Computed values

According to PBE+U, Ca2Eu2In3Ge4 in C2/m, No. 12 has a cell volume per atom of 25.9 Å^3/atom.